MS0 gives Ti4MoRh11 in Ama2 (far pair) (remark: doubtful: it includes the strain energy of another functional's geometry) an interaction energy of the pair (negative for attraction) of 0.235 eV.

r²SCAN gives CrAsSe in P213 a magnetic moment of 1.0 μB/atom.

HSE predicts that the (010) surface of CaO2 in C2/c (7.1 Å film) has a surface energy of 1.3 J/m2.

r2SCAN+D3(BJ) predicts that a neutral Bi antisite on the Cd site (next to 6 S) in CdBiS2Cl in C2/m (30-atom cell) has a largest spin moment on one atom of 0.198 μB.

r2SCAN+rVV10 predicts that Ta3V3FeIr in R3 has a density of states within about 0.4 eV of the Fermi level of 0.681 states/eV per atom and an energy of mixing from V6FeIr and Ta6FeIr in the Pm-3 structure of 30.25 meV/atom.

GGA-PBEsol predicts that HfZrZn4 in Immm has a theoretical band gap of 0.0 eV.

optPBE-vdW gives gamma TiAl a density of states within about 0.4 eV of the Fermi level of 0.904 states/eV per atom.

rev-vdW-DF2 gives an Au substitutional on Ag (site 1 of 7) in NiAg11Sn4 in Pmm2 (1 in 22) (remark: doubtful: it includes the strain energy of another functional's geometry) a substitution energy of -0.2 eV.

rev-vdW-DF2 predicts that a sheet of HfTaSe in P4/nmm (3 layers) has a work function of 4.2 eV.

r²SCAN gives Nb3Mn5Co3Al in P3m1 a lattice constant a of 4.722 Å and a lattice constant c of 7.716 Å.

HSE predicts that Mg7Sn in I4/mmm has a density of states within about 0.4 eV of the Fermi level of 0.342 states/eV per atom.

AM05 predicts that Zr substituting for Ti in Ti2In in I4/mmm (1 in 18) has a density of states within about 0.4 eV of the Fermi level of 1.016 states/eV per atom.

HSE predicts that a Zr substitutional on vanadium in Nb2VW in P4/mmm (1 in 8) (remark: not the ground state; doubtful) has a density of states within about 0.4 eV of the Fermi level of 1.003 states/eV per atom.

r²SCAN predicts that Pt3NiAl4 in P4/mmm has a formation energy of -0.9 eV/atom.

TM predicts that the Hf2TiN3 (100) surface in P21/m (5.4 Å film) has a density of states within about 0.2 eV of the Fermi level of 0.416 states/eV per atom.

HSE predicts that a Sb substitutional on Ir in Ba4IrO6 in R-3c (1 in 4) has a theoretical widest gap near the Fermi level of 2.282 eV, a theoretical gap between filled and empty levels of 0.355 eV, a net spin moment of the cell of 2 μB and a largest spin moment on one atom of 1.018 μB.